Relaxed structures from a DFT study of Ru(EtCp)(dmpd) adsorbed on Ru(0001) precovered with 7.5 CO per nm²

They can include metastable forms and reference structures, such as a clean host or a free molecule. Learned potentials proposed many of the starting structures, and made any amorphous part.

A slab (C26H20O12Ru101), relaxed in rev-vdW-DF2 with the first 50 atoms held:
159
Lattice="13.5531 0 0 -6.7765 11.7373 0 0 0 30" pbc="T T F"
Ru 0 1.565 6
Ru 2.711 1.565 6
Ru 5.421 1.565 6
Ru 8.132 1.565 6
Ru 10.842 1.565 6
Ru -1.355 3.912 6
Ru 1.355 3.912 6
Ru 4.066 3.912 6
Ru 6.777 3.912 6
Ru 9.487 3.912 6
Ru -2.711 6.26 6
Ru 0 6.26 6
Ru 2.711 6.26 6
Ru 5.421 6.26 6
Ru 8.132 6.26 6
Ru -4.066 8.607 6
Ru -1.355 8.607 6
Ru 1.355 8.607 6
Ru 4.066 8.607 6
Ru 6.776 8.607 6
Ru -5.421 10.955 6
Ru -2.711 10.955 6
Ru 0 10.955 6
Ru 2.711 10.955 6
Ru 5.421 10.955 6
Ru 1.355 0.782 8.138
Ru 4.066 0.782 8.138
Ru 6.777 0.782 8.138
Ru 9.487 0.782 8.138
Ru 12.198 0.782 8.138
Ru 0 3.13 8.138
Ru 2.711 3.13 8.138
Ru 5.421 3.13 8.138
Ru 8.132 3.13 8.138
Ru 10.843 3.13 8.138
Ru -1.355 5.477 8.138
Ru 1.355 5.477 8.138
Ru 4.066 5.477 8.138
Ru 6.777 5.477 8.138
Ru 9.487 5.477 8.138
Ru -2.711 7.825 8.138
Ru 0 7.825 8.138
Ru 2.711 7.825 8.138
Ru 5.421 7.825 8.138
Ru 8.132 7.825 8.138
Ru -4.066 10.172 8.138
Ru -1.355 10.172 8.138
Ru 1.355 10.172 8.138
Ru 4.066 10.172 8.138
Ru 6.777 10.172 8.138
Ru 0.003 1.559 10.228
Ru 2.709 1.56 10.249
Ru 5.417 1.573 10.227
Ru 8.14 1.573 10.243
Ru 10.854 1.566 10.249
Ru 1.341 3.911 10.246
Ru 4.083 3.916 10.249
Ru 2.712 6.247 10.244
Ru 6.782 8.59 10.248
Ru 5.42 10.969 10.224
Ru -1.351 3.898 10.3
Ru 6.775 3.897 10.254
Ru 9.481 3.908 10.291
Ru -2.721 6.249 10.274
Ru 0.021 6.271 10.267
Ru 5.4 6.271 10.261
Ru 8.133 6.258 10.258
Ru -4.068 8.599 10.276
Ru -1.364 8.598 10.258
Ru 1.358 8.607 10.264
Ru 4.079 8.608 10.275
Ru -2.706 10.95 10.287
Ru 2.713 10.947 10.266
Ru -5.411 10.952 10.253
Ru -0.012 10.957 10.268
Ru -1.328 5.503 12.346
Ru -0.023 7.832 12.347
Ru 5.465 7.812 12.318
Ru 8.131 7.802 12.31
Ru -4.085 10.153 12.34
Ru 1.365 10.183 12.328
Ru 1.377 0.754 12.434
Ru 4.048 0.776 12.428
Ru 6.804 0.786 12.435
Ru 12.18 0.758 12.448
Ru 0.019 3.142 12.424
Ru 5.425 3.144 12.353
Ru 2.706 3.162 12.399
Ru 8.122 3.153 12.387
Ru 1.366 5.467 12.355
Ru 4.073 5.46 12.37
Ru 6.739 5.478 12.434
Ru 9.448 5.523 12.369
Ru -2.713 7.79 12.376
Ru -1.385 10.122 12.366
Ru 6.76 10.118 12.414
Ru 4.059 10.154 12.376
Ru 9.484 0.745 12.462
Ru 10.84 3.155 12.506
Ru 2.727 7.846 12.453
C 9.422 3.902 13.826
C -1.284 3.976 13.821
C 2.667 6.36 13.819
C 2.757 0.272 13.937
C 0.048 1.277 13.915
C 5.441 1.43 13.852
C 8.05 0.36 13.971
C 10.837 0.764 14.021
C 3.18 9.1 13.963
C 2.681 3.24 14.302
C 6.446 5.445 14.305
C 6.496 9.973 14.283
C -0.238 9.007 14.48
H -4.552 9.304 14.537
C -0.484 7.553 14.564
C -1.934 7.358 14.729
H 0.725 9.48 14.674
C -1.534 9.684 14.71
H 0.266 6.801 14.807
C -2.552 8.652 14.943
O 5.42 1.661 15.022
O 9.325 4.099 15.001
O -1.2 4.211 14.994
O 2.617 6.176 15.001
H -2.382 6.41 15.022
H -1.648 10.734 14.984
O 2.764 0.121 15.114
O 8.044 0.153 15.136
O 0.074 1.442 15.085
H 8.798 6.87 15.12
O 3.167 9.26 15.135
O 10.84 0.771 15.197
C -3.966 8.887 15.39
O 6.358 9.912 15.431
O 2.662 3.257 15.453
O 6.281 5.424 15.451
C 8.878 7.641 15.903
H -3.974 9.696 16.134
H 7.863 7.887 16.237
Ru -0.966 8.492 16.522
H -4.132 7.194 16.748
H 0.262 10.905 17.217
H 0.473 6.201 17.366
H -2.029 11.678 17.421
H -1.734 5.284 17.575
C 0.042 9.957 17.718
C 0.18 7.167 17.793
H 1.009 7.714 18.234
H 0.901 9.538 18.24
C -1.294 9.806 18.218
H -3.297 10.669 18.177
C -2.243 10.975 18.239
C -1.155 7.242 18.292
C -1.988 5.988 18.381
H -3.067 6.19 18.352
C -1.795 8.505 18.544
H -2.859 8.455 18.796
H -2.108 11.531 19.182
H -1.767 5.479 19.334

A slab (C26H20O12Ru101), relaxed in rev-vdW-DF2 with the first 50 atoms held:
159
Lattice="13.5531 0 0 -6.7765 11.7373 0 0 0 30" pbc="T T F"
Ru 0 1.565 6
Ru 2.711 1.565 6
Ru 5.421 1.565 6
Ru 8.132 1.565 6
Ru 10.842 1.565 6
Ru -1.355 3.912 6
Ru 1.355 3.912 6
Ru 4.066 3.912 6
Ru 6.777 3.912 6
Ru 9.487 3.912 6
Ru -2.711 6.26 6
Ru 0 6.26 6
Ru 2.711 6.26 6
Ru 5.421 6.26 6
Ru 8.132 6.26 6
Ru -4.066 8.607 6
Ru -1.355 8.607 6
Ru 1.355 8.607 6
Ru 4.066 8.607 6
Ru 6.776 8.607 6
Ru -5.421 10.955 6
Ru -2.711 10.955 6
Ru 0 10.955 6
Ru 2.711 10.955 6
Ru 5.421 10.955 6
Ru 1.355 0.782 8.138
Ru 4.066 0.782 8.138
Ru 6.777 0.782 8.138
Ru 9.487 0.782 8.138
Ru 12.198 0.782 8.138
Ru 0 3.13 8.138
Ru 2.711 3.13 8.138
Ru 5.421 3.13 8.138
Ru 8.132 3.13 8.138
Ru 10.843 3.13 8.138
Ru -1.355 5.477 8.138
Ru 1.355 5.477 8.138
Ru 4.066 5.477 8.138
Ru 6.777 5.477 8.138
Ru 9.487 5.477 8.138
Ru -2.711 7.825 8.138
Ru 0 7.825 8.138
Ru 2.711 7.825 8.138
Ru 5.421 7.825 8.138
Ru 8.132 7.825 8.138
Ru -4.066 10.172 8.138
Ru -1.355 10.172 8.138
Ru 1.355 10.172 8.138
Ru 4.066 10.172 8.138
Ru 6.777 10.172 8.138
Ru -2.695 6.258 10.233
Ru -0.001 6.26 10.244
Ru 5.404 6.251 10.217
Ru -4.056 8.608 10.248
Ru -5.418 10.968 10.231
Ru 0.009 1.572 10.277
Ru 2.717 1.556 10.252
Ru 5.413 1.55 10.259
Ru 8.129 1.558 10.271
Ru 10.839 1.568 10.267
Ru -1.373 3.924 10.287
Ru 1.36 3.918 10.286
Ru 4.075 3.926 10.257
Ru 6.785 3.922 10.252
Ru 9.49 3.915 10.288
Ru 2.714 6.254 10.255
Ru 8.134 6.267 10.272
Ru -1.354 8.616 10.255
Ru 1.341 8.613 10.251
Ru 4.07 8.618 10.257
Ru 6.782 8.601 10.269
Ru -2.718 10.955 10.265
Ru -0.002 10.958 10.252
Ru 2.715 10.956 10.263
Ru 5.42 10.953 10.289
Ru 6.765 0.793 12.318
Ru 8.105 3.135 12.328
Ru -0.01 3.165 12.316
Ru -1.352 5.479 12.32
Ru 8.14 7.838 12.308
Ru 4.07 10.142 12.336
Ru 1.328 0.777 12.368
Ru 4.058 0.794 12.385
Ru 9.509 0.816 12.372
Ru 12.225 0.804 12.358
Ru 5.457 3.083 12.412
Ru 10.856 3.14 12.367
Ru 2.717 3.165 12.439
Ru 1.353 5.482 12.353
Ru 4.049 5.483 12.432
Ru 6.797 5.465 12.445
Ru 9.469 5.47 12.382
Ru -2.745 7.782 12.43
Ru -0.014 7.803 12.414
Ru 2.699 7.838 12.4
Ru 5.419 7.841 12.44
Ru -4.139 10.171 12.432
Ru -1.395 10.221 12.415
Ru 1.352 10.205 12.42
Ru 6.761 10.162 12.374
C 2.614 1.652 13.815
C 2.783 4.584 13.917
C 8.163 4.899 13.893
C 5.511 6.269 13.9
C 5.652 9.322 13.895
C -3.166 7.414 14.239
C -4.745 10.191 14.231
C 5.611 2.888 14.296
H 0.318 3.378 14.27
C -0.171 7.791 14.299
C 2.807 7.88 14.295
C -1.734 10.553 14.255
C 1.261 10.581 14.261
C 10.706 0.435 14.525
C 9.825 1.611 14.562
C 12.091 0.911 14.704
C 10.686 2.805 14.702
H 3.633 11.145 14.722
H 8.762 1.601 14.805
C 12.052 2.353 14.921
H 12.93 0.266 14.966
O 2.598 1.482 15
H 10.305 3.778 15.006
O 2.64 4.721 15.088
O 8.242 4.71 15.069
H -1.27 5.159 15.058
O 5.469 6.25 15.086
O 5.546 9.466 15.074
C -0.316 3.211 15.204
O 5.716 2.771 15.442
O -3.38 7.247 15.371
O 2.881 7.916 15.447
O -5.021 10.201 15.361
O -1.88 10.723 15.392
O 1.234 10.809 15.402
O -0.246 7.803 15.454
H 0.4 2.657 15.833
C -0.643 4.582 15.763
H 0.273 5.155 15.948
Ru 10.861 1.417 16.524
H -1.202 4.496 16.706
H 4.757 10.541 17.299
H 8.305 2.255 17.422
H -6.568 11.443 17.387
H 9.395 4.393 17.553
C 9.168 1.718 17.833
C 4.32 11.422 17.778
H 0.53 1.362 17.982
C -0.048 0.444 18.16
C 12.02 0.692 18.202
H 8.905 0.773 18.304
C 10.24 2.542 18.291
H -2.566 4.593 18.345
H 3.41 11.207 18.337
C 10.043 4.035 18.367
C 11.558 2.014 18.51
H -1.217 2.755 18.721
H 0.278 0.022 19.125
H 9.532 4.276 19.313

A slab (C26H20O12Ru101), relaxed in rev-vdW-DF2 with the first 50 atoms held:
159
Lattice="13.5531 0 0 -6.7765 11.7373 0 0 0 30" pbc="T T F"
Ru 0 1.565 6
Ru 2.711 1.565 6
Ru 5.421 1.565 6
Ru 8.132 1.565 6
Ru 10.842 1.565 6
Ru -1.355 3.912 6
Ru 1.355 3.912 6
Ru 4.066 3.912 6
Ru 6.777 3.912 6
Ru 9.487 3.912 6
Ru -2.711 6.26 6
Ru 0 6.26 6
Ru 2.711 6.26 6
Ru 5.421 6.26 6
Ru 8.132 6.26 6
Ru -4.066 8.607 6
Ru -1.355 8.607 6
Ru 1.355 8.607 6
Ru 4.066 8.607 6
Ru 6.776 8.607 6
Ru -5.421 10.955 6
Ru -2.711 10.955 6
Ru 0 10.955 6
Ru 2.711 10.955 6
Ru 5.421 10.955 6
Ru 1.355 0.782 8.138
Ru 4.066 0.782 8.138
Ru 6.777 0.782 8.138
Ru 9.487 0.782 8.138
Ru 12.198 0.782 8.138
Ru 0 3.13 8.138
Ru 2.711 3.13 8.138
Ru 5.421 3.13 8.138
Ru 8.132 3.13 8.138
Ru 10.843 3.13 8.138
Ru -1.355 5.477 8.138
Ru 1.355 5.477 8.138
Ru 4.066 5.477 8.138
Ru 6.777 5.477 8.138
Ru 9.487 5.477 8.138
Ru -2.711 7.825 8.138
Ru 0 7.825 8.138
Ru 2.711 7.825 8.138
Ru 5.421 7.825 8.138
Ru 8.132 7.825 8.138
Ru -4.066 10.172 8.138
Ru -1.355 10.172 8.138
Ru 1.355 10.172 8.138
Ru 4.066 10.172 8.138
Ru 6.777 10.172 8.138
Ru -0.003 1.555 10.228
Ru 5.419 1.572 10.235
Ru 8.138 1.577 10.234
Ru 6.768 3.902 10.244
Ru 2.716 6.251 10.241
Ru 5.405 6.272 10.248
Ru 6.784 8.593 10.246
Ru -5.408 10.954 10.248
Ru 5.424 10.97 10.223
Ru 2.713 1.564 10.256
Ru 10.861 1.566 10.251
Ru -1.357 3.899 10.287
Ru 1.358 3.913 10.259
Ru 4.081 3.911 10.282
Ru 9.486 3.907 10.289
Ru -2.721 6.255 10.27
Ru 0.012 6.268 10.256
Ru 8.133 6.264 10.254
Ru -4.072 8.596 10.281
Ru -1.362 8.597 10.26
Ru 1.361 8.607 10.261
Ru 4.08 8.602 10.269
Ru -2.71 10.946 10.28
Ru 2.713 10.947 10.262
Ru -0.014 10.955 10.268
Ru -1.328 5.503 12.335
Ru 1.335 5.463 12.336
Ru 5.453 7.812 12.318
Ru 8.122 7.803 12.312
Ru -4.091 10.148 12.331
Ru 1.367 10.178 12.329
Ru 9.481 0.747 12.45
Ru 4.054 0.757 12.443
Ru 6.806 0.784 12.427
Ru 12.178 0.763 12.447
Ru 0.029 3.148 12.424
Ru 2.66 3.131 12.361
Ru 5.435 3.128 12.429
Ru 8.115 3.153 12.38
Ru 6.761 5.492 12.416
Ru 9.447 5.519 12.361
Ru -2.714 7.793 12.372
Ru -0.02 7.836 12.36
Ru 2.724 7.842 12.449
Ru -1.387 10.128 12.36
Ru 4.063 10.146 12.367
Ru 6.76 10.129 12.407
Ru 1.375 0.776 12.454
Ru 10.825 3.151 12.503
Ru 4.058 5.475 12.476
C 4.066 3.91 13.833
C 9.414 3.89 13.829
C -1.297 3.993 13.812
C 2.641 6.363 13.841
C 8.073 0.215 13.93
C 5.478 1.255 13.912
C 0.052 1.359 13.914
C 2.746 0.606 14.007
C 10.819 0.841 14.012
C 3.252 9.085 13.96
C 6.615 5.608 14.304
C 6.449 10.099 14.274
H -4.404 9.697 14.433
C -0.599 7.399 14.54
C -0.152 8.806 14.504
C -2.071 7.399 14.663
H 0.857 9.141 14.738
C -1.351 9.652 14.703
H 0.034 6.55 14.79
C -2.504 8.771 14.887
O 3.901 3.754 15
O 9.322 4.125 14.998
O -1.237 4.236 14.984
O 2.375 6.205 14.996
H -2.639 6.521 14.972
H 8.597 7.351 14.997
H -1.323 10.699 15.011
O 5.495 1.341 15.096
O 0.041 1.524 15.084
O 3.256 9.214 15.137
O 1.288 11.687 15.086
O 2.738 0.561 15.186
O 10.815 0.873 15.187
C -3.873 9.21 15.301
O 6.275 10.115 15.419
O 6.527 5.67 15.456
C 8.804 8.074 15.805
H -3.784 10.03 16.029
H 7.845 8.446 16.181
Ru -1.017 8.357 16.511
H -4.249 7.521 16.613
H 0.17 5.906 17.283
H 0.419 10.61 17.316
H -2.108 5.195 17.412
H -1.805 11.582 17.499
C -0.039 6.876 17.747
C 0.1 9.669 17.776
C -2.329 5.897 18.229
H -3.38 6.206 18.158
C -1.372 7.062 18.22
H 0.827 7.322 18.23
C -1.254 9.629 18.249
H -3.165 10.678 18.23
H 0.905 9.152 18.299
C -2.087 10.882 18.299
C -1.888 8.372 18.514
H -2.958 8.419 18.744
H -2.207 5.34 19.173
H -1.904 11.4 19.256

A slab (C26H20O12Ru101), relaxed in rev-vdW-DF2 with the first 50 atoms held:
159
Lattice="13.5531 0 0 -6.7765 11.7373 0 0 0 30" pbc="T T F"
Ru 0 1.565 6
Ru 2.711 1.565 6
Ru 5.421 1.565 6
Ru 8.132 1.565 6
Ru 10.842 1.565 6
Ru -1.355 3.912 6
Ru 1.355 3.912 6
Ru 4.066 3.912 6
Ru 6.777 3.912 6
Ru 9.487 3.912 6
Ru -2.711 6.26 6
Ru 0 6.26 6
Ru 2.711 6.26 6
Ru 5.421 6.26 6
Ru 8.132 6.26 6
Ru -4.066 8.607 6
Ru -1.355 8.607 6
Ru 1.355 8.607 6
Ru 4.066 8.607 6
Ru 6.776 8.607 6
Ru -5.421 10.955 6
Ru -2.711 10.955 6
Ru 0 10.955 6
Ru 2.711 10.955 6
Ru 5.421 10.955 6
Ru 1.355 0.782 8.138
Ru 4.066 0.782 8.138
Ru 6.777 0.782 8.138
Ru 9.487 0.782 8.138
Ru 12.198 0.782 8.138
Ru 0 3.13 8.138
Ru 2.711 3.13 8.138
Ru 5.421 3.13 8.138
Ru 8.132 3.13 8.138
Ru 10.843 3.13 8.138
Ru -1.355 5.477 8.138
Ru 1.355 5.477 8.138
Ru 4.066 5.477 8.138
Ru 6.777 5.477 8.138
Ru 9.487 5.477 8.138
Ru -2.711 7.825 8.138
Ru 0 7.825 8.138
Ru 2.711 7.825 8.138
Ru 5.421 7.825 8.138
Ru 8.132 7.825 8.138
Ru -4.066 10.172 8.138
Ru -1.355 10.172 8.138
Ru 1.355 10.172 8.138
Ru 4.066 10.172 8.138
Ru 6.777 10.172 8.138
Ru 0.002 1.558 10.23
Ru 5.405 1.568 10.244
Ru 8.138 1.573 10.247
Ru 10.856 1.56 10.244
Ru 9.466 3.921 10.245
Ru 2.717 6.248 10.229
Ru 6.79 8.595 10.243
Ru 5.416 10.96 10.232
Ru 2.703 1.554 10.262
Ru -1.35 3.912 10.257
Ru 1.35 3.906 10.25
Ru 4.073 3.923 10.256
Ru 6.769 3.894 10.274
Ru -2.715 6.261 10.27
Ru -0.003 6.263 10.276
Ru 5.407 6.258 10.262
Ru 8.13 6.277 10.259
Ru -4.07 8.599 10.287
Ru -1.375 8.613 10.266
Ru 1.36 8.599 10.269
Ru 4.079 8.616 10.267
Ru -5.416 10.959 10.266
Ru -2.7 10.955 10.296
Ru -0.007 10.958 10.266
Ru 2.717 10.955 10.286
Ru 8.165 3.144 12.321
Ru -1.37 5.458 12.336
Ru 9.48 5.493 12.31
Ru -0.041 7.839 12.331
Ru 8.146 7.8 12.328
Ru -4.089 10.18 12.324
Ru 1.353 10.17 12.327
Ru 1.388 0.758 12.36
Ru 4.028 0.772 12.374
Ru 6.806 0.781 12.433
Ru 12.165 0.767 12.439
Ru 2.735 3.111 12.408
Ru 5.392 3.14 12.381
Ru -0.005 3.16 12.434
Ru 10.783 3.181 12.424
Ru 4.071 5.442 12.361
Ru 6.79 5.417 12.441
Ru 1.336 5.455 12.423
Ru -2.716 7.803 12.38
Ru 2.718 7.836 12.44
Ru 5.465 7.777 12.418
Ru -1.385 10.158 12.376
Ru 4.045 10.163 12.403
Ru 6.791 10.151 12.405
Ru 9.485 0.762 12.483
C 5.476 1.512 13.791
C -0.093 1.647 13.839
C 0.103 4.628 13.901
C 2.525 6.347 13.867
C 10.885 0.417 14.007
C 8.082 0.6 14.007
C 3.099 9.127 13.957
C 7.096 4.808 14.21
C 2.778 3.123 14.311
C 10.582 3.495 14.282
C 5.58 7.414 14.279
C 6.619 10.245 14.285
C -0.199 9.262 14.455
H -4.399 9.806 14.541
C -0.466 7.819 14.558
H 0.781 9.718 14.618
C -1.464 9.968 14.713
H 0.278 7.061 14.797
C -1.911 7.658 14.795
O 0.149 1.522 14.997
O 5.275 1.541 14.974
O 2.69 6.22 15.04
H 8.659 7.417 14.989
C -2.487 8.969 15.013
H -1.54 11.021 14.985
O -0.109 4.774 15.066
H -2.377 6.712 15.07
O 3.03 9.267 15.131
O 10.896 0.338 15.182
O 8.059 0.506 15.186
O 7.262 4.51 15.323
O 10.478 3.694 15.419
O 5.602 7.254 15.424
C -3.89 9.302 15.407
O 6.524 10.312 15.437
O 2.781 3.137 15.463
C 8.842 8.098 15.843
H 7.872 8.401 16.249
H -3.866 10.085 16.183
Ru -0.872 8.745 16.528
H -4.181 7.517 16.611
H 0.72 10.965 17.189
H 5.367 0.33 17.416
H 0.233 6.278 17.357
H -2.07 5.687 17.657
C 0.37 10.063 17.698
C 0.097 7.277 17.786
H -2.825 11.245 18.14
H 1.01 7.701 18.198
H 1.163 9.514 18.203
C -0.965 10.109 18.213
C -1.739 11.4 18.224
C -1.198 7.553 18.317
H -3.239 6.793 18.443
C -2.2 6.435 18.451
C -1.645 8.898 18.563
H -2.7 9.004 18.835
H 5.227 0.192 19.174
H -2.031 5.916 19.409

A slab (C26H20O12Ru101, net moment 0.5 μB), relaxed in rev-vdW-DF2 with the first 50 atoms held:
159
Lattice="13.5531 0 0 -6.7765 11.7373 0 0 0 30" pbc="T T F"
Ru 0 1.565 6
Ru 2.711 1.565 6
Ru 5.421 1.565 6
Ru 8.132 1.565 6
Ru 10.842 1.565 6
Ru -1.355 3.912 6
Ru 1.355 3.912 6
Ru 4.066 3.912 6
Ru 6.777 3.912 6
Ru 9.487 3.912 6
Ru -2.711 6.26 6
Ru 0 6.26 6
Ru 2.711 6.26 6
Ru 5.421 6.26 6
Ru 8.132 6.26 6
Ru -4.066 8.607 6
Ru -1.355 8.607 6
Ru 1.355 8.607 6
Ru 4.066 8.607 6
Ru 6.776 8.607 6
Ru -5.421 10.955 6
Ru -2.711 10.955 6
Ru 0 10.955 6
Ru 2.711 10.955 6
Ru 5.421 10.955 6
Ru 1.355 0.782 8.138
Ru 4.066 0.782 8.138
Ru 6.777 0.782 8.138
Ru 9.487 0.782 8.138
Ru 12.198 0.782 8.138
Ru 0 3.13 8.138
Ru 2.711 3.13 8.138
Ru 5.421 3.13 8.138
Ru 8.132 3.13 8.138
Ru 10.843 3.13 8.138
Ru -1.355 5.477 8.138
Ru 1.355 5.477 8.138
Ru 4.066 5.477 8.138
Ru 6.777 5.477 8.138
Ru 9.487 5.477 8.138
Ru -2.711 7.825 8.138
Ru 0 7.825 8.138
Ru 2.711 7.825 8.138
Ru 5.421 7.825 8.138
Ru 8.132 7.825 8.138
Ru -4.066 10.172 8.138
Ru -1.355 10.172 8.138
Ru 1.355 10.172 8.138
Ru 4.066 10.172 8.138
Ru 6.777 10.172 8.138
Ru 9.495 3.902 10.249
Ru 1.377 8.605 10.25
Ru 0.01 1.553 10.272
Ru 2.7 1.566 10.251
Ru 5.439 1.573 10.264
Ru 8.143 1.558 10.265
Ru 10.842 1.578 10.274
Ru -1.369 3.907 10.259
Ru 1.387 3.924 10.262
Ru 4.072 3.893 10.262
Ru 6.766 3.93 10.257
Ru 0.009 6.243 10.265
Ru -2.693 6.263 10.261
Ru 2.702 6.272 10.268
Ru 5.442 6.264 10.271
Ru 8.12 6.253 10.262
Ru -4.066 8.592 10.257
Ru -1.353 8.624 10.257
Ru 4.064 8.583 10.257
Ru 6.79 8.607 10.264
Ru -0.01 10.949 10.274
Ru 5.425 10.949 10.26
Ru -5.412 10.965 10.264
Ru -2.693 10.956 10.258
Ru 2.715 10.968 10.251
Ru 6.787 0.788 12.317
Ru 2.718 3.124 12.317
Ru 5.428 3.138 12.316
Ru -1.342 5.47 12.312
Ru 1.369 5.474 12.316
Ru 6.789 5.461 12.324
Ru -2.706 7.819 12.31
Ru 2.728 7.815 12.327
Ru -1.352 10.161 12.33
Ru 1.371 0.782 12.367
Ru 4.094 0.805 12.445
Ru 9.484 0.779 12.38
Ru 8.103 3.126 12.439
Ru 10.855 3.132 12.382
Ru 0.043 3.168 12.433
Ru 9.526 5.484 12.431
Ru 0 7.802 12.442
Ru 5.401 7.804 12.379
Ru 8.173 7.797 12.388
Ru -4.009 10.15 12.426
Ru 4.038 10.138 12.403
Ru 1.34 10.195 12.431
Ru 6.792 10.193 12.436
Ru 12.239 0.764 12.451
Ru 4.077 5.474 12.452
C 10.923 1.553 13.819
C 6.799 8.632 13.773
C 6.706 11.711 13.927
C 10.051 5.413 14.245
C 0.913 10.569 14.24
C 4.256 1.091 14.307
C 7.879 2.999 14.314
C 0.139 3.37 14.316
C 3.958 5.448 14.331
C -0.071 7.527 14.31
C -3.88 9.981 14.305
C 3.936 9.967 14.292
O 10.746 1.625 14.998
O 6.753 8.465 14.961
O 0.132 0.06 15.092
O 10.385 5.353 15.357
O 3.901 9.877 15.445
O 0.672 10.764 15.36
O 4.354 1.252 15.452
O 7.752 2.912 15.462
O 0.181 3.484 15.467
O 3.882 5.432 15.49
O -0.122 7.365 15.458
O -3.816 9.876 15.458
H 6.189 6.345 16.108
H 8.592 7.506 16.449
C 6.941 6.039 16.828
H 6.456 9.83 16.949
C 8.218 6.654 17.012
H -2.667 7.786 17.129
H 4.78 8.352 17.72
C 6.819 4.965 17.766
H 5.976 4.285 17.857
H -5.649 10.216 17.914
H -2.604 5.461 18.039
C 6.816 10.07 17.957
C 8.904 5.978 18.071
C -2.702 7.609 18.213
H 6.352 11.028 18.246
C 8.022 4.949 18.544
C -3.243 6.216 18.531
H -1.679 7.725 18.595
C 5.262 8.203 18.689
H -3.331 8.395 18.66
Ru 6.99 6.875 18.864
C 6.411 9.005 18.945
H 8.245 4.251 19.35
H 4.58 7.889 19.478
H -3.176 6.01 19.612
C 7.313 8.733 20.025
H -5.33 9.343 20.028
C 6.298 6.626 20.916
H 5.244 6.902 20.924
C 7.336 7.604 20.904
H -4.077 7.837 21.243
H 6.513 5.702 21.457
C 8.594 7.375 21.707
H 8.785 6.3 21.835
H 8.473 7.806 22.715

A slab (C26H20O12Ru101), relaxed in rev-vdW-DF2 with the first 50 atoms held:
159
Lattice="13.5531 0 0 -6.7765 11.7373 0 0 0 30" pbc="T T F"
Ru 0 1.565 6
Ru 2.711 1.565 6
Ru 5.421 1.565 6
Ru 8.132 1.565 6
Ru 10.842 1.565 6
Ru -1.355 3.912 6
Ru 1.355 3.912 6
Ru 4.066 3.912 6
Ru 6.777 3.912 6
Ru 9.487 3.912 6
Ru -2.711 6.26 6
Ru 0 6.26 6
Ru 2.711 6.26 6
Ru 5.421 6.26 6
Ru 8.132 6.26 6
Ru -4.066 8.607 6
Ru -1.355 8.607 6
Ru 1.355 8.607 6
Ru 4.066 8.607 6
Ru 6.776 8.607 6
Ru -5.421 10.955 6
Ru -2.711 10.955 6
Ru 0 10.955 6
Ru 2.711 10.955 6
Ru 5.421 10.955 6
Ru 1.355 0.782 8.138
Ru 4.066 0.782 8.138
Ru 6.777 0.782 8.138
Ru 9.487 0.782 8.138
Ru 12.198 0.782 8.138
Ru 0 3.13 8.138
Ru 2.711 3.13 8.138
Ru 5.421 3.13 8.138
Ru 8.132 3.13 8.138
Ru 10.843 3.13 8.138
Ru -1.355 5.477 8.138
Ru 1.355 5.477 8.138
Ru 4.066 5.477 8.138
Ru 6.777 5.477 8.138
Ru 9.487 5.477 8.138
Ru -2.711 7.825 8.138
Ru 0 7.825 8.138
Ru 2.711 7.825 8.138
Ru 5.421 7.825 8.138
Ru 8.132 7.825 8.138
Ru -4.066 10.172 8.138
Ru -1.355 10.172 8.138
Ru 1.355 10.172 8.138
Ru 4.066 10.172 8.138
Ru 6.777 10.172 8.138
Ru 1.343 3.891 10.24
Ru 4.073 3.917 10.235
Ru 2.714 6.26 10.24
Ru -4.066 8.604 10.225
Ru 1.356 8.602 10.231
Ru 4.057 8.608 10.246
Ru -2.713 10.96 10.249
Ru 0.014 10.953 10.25
Ru 5.436 10.958 10.247
Ru 10.842 1.549 10.261
Ru -0.007 1.572 10.266
Ru 2.721 1.56 10.251
Ru 5.419 1.565 10.267
Ru 8.129 1.581 10.299
Ru -1.354 3.904 10.275
Ru 6.788 3.877 10.289
Ru 9.485 3.908 10.28
Ru -2.714 6.25 10.273
Ru -0.011 6.261 10.253
Ru 5.412 6.255 10.278
Ru 8.132 6.266 10.261
Ru -1.35 8.601 10.252
Ru 6.783 8.601 10.26
Ru -5.42 10.943 10.271
Ru 2.698 10.951 10.259
Ru 9.483 0.746 12.314
Ru 4.073 5.458 12.35
Ru 6.759 5.457 12.316
Ru 1.381 0.75 12.443
Ru 6.808 0.748 12.377
Ru 4.071 0.767 12.407
Ru 12.195 0.765 12.369
Ru 0.008 3.128 12.375
Ru 2.732 3.147 12.4
Ru 8.146 3.135 12.392
Ru 10.841 3.115 12.356
Ru 5.413 3.155 12.379
Ru 1.328 5.43 12.401
Ru -1.342 5.485 12.356
Ru 9.46 5.48 12.373
Ru -2.69 7.818 12.42
Ru -0.011 7.805 12.442
Ru 2.73 7.799 12.432
Ru 5.391 7.806 12.426
Ru 8.134 7.829 12.413
Ru -4.045 10.205 12.434
Ru -1.323 10.193 12.381
Ru 1.356 10.195 12.361
Ru 4.083 10.222 12.421
Ru 6.742 10.16 12.353
C 0.036 1.502 13.808
C 5.478 1.592 13.77
C 6.739 8.438 13.843
C -1.461 7.107 13.908
C 4.032 7.12 13.906
C 1.387 8.5 13.851
C -3.894 8.703 13.88
C -4.333 11.589 13.987
H 11.009 3.77 14.213
C 2.893 3.111 14.293
C 1.12 5.391 14.287
H 6.195 5.573 14.331
C -1.254 10.257 14.287
C 4.218 10.279 14.305
C 9.212 5.572 14.579
H 9.04 0.323 14.662
H 10.276 5.254 14.774
C 10.684 2.905 14.859
C 8.173 3.245 14.908
C 8.117 4.69 14.928
H 9.062 6.589 14.944
O -0.062 1.604 14.999
O 5.523 1.582 14.973
C 9.354 2.421 15.049
O 6.758 8.644 15.018
O 1.394 8.746 15.016
O -1.458 6.926 15.085
O 4.046 6.89 15.072
O -3.943 8.658 15.069
H 11.504 2.267 15.183
H 7.253 2.758 15.235
O -4.231 11.643 15.161
C 6.792 5.309 15.251
O 2.985 3.08 15.444
O 0.997 5.384 15.437
O -1.225 10.284 15.438
C 9.135 1.017 15.529
O 4.303 10.282 15.459
H 6.135 4.625 15.806
H 6.908 6.262 15.784
H 9.987 0.663 16.122
H 8.2 0.914 16.098
Ru 9.676 4.141 16.355
H 6.674 2.698 17.423
H -1.324 4.843 17.541
H -3.304 6.682 17.67
C -2.359 4.646 17.814
C 10.147 5.624 17.911
C 10.615 3.372 18.139
H 11.144 2.42 18.162
C 8.943 4.963 18.287
C 9.215 3.555 18.429
H 7.974 5.441 18.415
H 8.63 1.513 18.535
C 6.807 2.696 18.514
H 6.186 1.885 18.917
C 8.272 2.489 18.899
H 6.412 3.643 18.907
H 8.356 2.444 20.001
